We ran Boltzmann equation in the hybrid HSE06, with Mg's mass set to 65.4 on MgAl10O16 (space group R3m, #160) (temperature: 300, grain: 20, mass of: Mg, mass: 65.4) and found that its orientationally averaged lattice thermal conductivity κ_lat with boundary scattering in 20 nm grains and a modified mass for one element (HSE06-BTE, T = 300 K) is 5.30 W/mK.
We ran Boltzmann equation in the hybrid HSE06, with B's mass set to 27 on Be2VBO6 (space group C2, #5) (temperature: 300, grain: 20, mass of: B, mass: 27.0) and found that its orientationally averaged lattice thermal conductivity κ_lat with boundary scattering in 20 nm grains and a modified mass for one element (HSE06-BTE, T = 300 K) is 7.10 W/mK.
When Be3GeS5 (space group C2221) (temperature: 300, grain: 20, mass of: Ge, mass: 18.0) is calculated with Boltzmann equation in the hybrid HSE06, with Ge's mass set to 18, the orientationally averaged lattice thermal conductivity κ_lat with boundary scattering in 20 nm grains and a modified mass for one element (HSE06-BTE, T = 300 K) is 6.32 W/mK.